Simulation summary

When the etch step (*Ge)2(*GeCl)SiCl + HCl(g) → (*Ge)2SiCl2 + *GeHCl (HCl breaking the Si-Ge dimer bond; Ge in place of three of the site's Si neighbours) on Si(100)-(2×1), with one Cl on each dimer atom (1.18 nm² cell) is calculated with transition-state theory on rev-vdW-DF2//r²SCAN+rVV10 (remark: r2SCAN+rVV10 missed its lab check on barriers), the log10(rate/s⁻¹) per free site, from the gas at 1 Torr and 25 °C is -21.6, the log10(rate/s⁻¹) per free site, from the gas at 1 Torr and 250 °C is -11.2, the log10(rate/s⁻¹) per free site, from the gas at 1 Torr and 600 °C is -5.6, the lg(k/s⁻¹) at 25 °C, reactant already adsorbed is -14.9 and the lg(k/s⁻¹) at 250 °C, reactant already adsorbed is -3.7.

We ran transition-state theory on HSE06-D3(BJ)//r²SCAN+rVV10 on the reaction O-Hf(NEtMe)3* + HCOOH → O-Hf(NEtMe)2(O2CH)* + HNEtMe (co-reactant's ligand exchange; following O-H* + Hf(NEtMe)4 → O-Hf(NEtMe)3* + HNEtMe; the grafted Hf is bonded to one O and one OH of the surface) on low-cristobalite SiO₂(101) with 4.9 single silanol groups per square nanometre (in-plane supercell area 1.63 nm²) (remark: r2SCAN+rVV10 missed its lab check on barriers; a higher saddle may lie on the way; a lower path may exist; the saddle may be that of another motion) and found that its log10(rate/s⁻¹) per free site from the gas at 1 Torr, 100 °C is 1.9, its log10(rate/s⁻¹) per free site from the gas at 1 Torr, 200 °C is 1.6, its log10(rate/s⁻¹) per free site from the gas at 1 Torr, 300 °C is 1.4, its log10(rate/s⁻¹) per free site from the gas at 1 Torr, 400 °C is 1.3, its common logarithm of the rate constant in s⁻¹ for the adsorbed reactant to cross the barrier at 100 °C is 5.4 and its common logarithm of the rate constant in s⁻¹ for the adsorbed reactant to cross the barrier at 200 °C is 6.9.